Simulation summary

orthorhombic ZrYPS2 (Fddd) / r2SCAN / heat of formation -1.79 eV atom⁻¹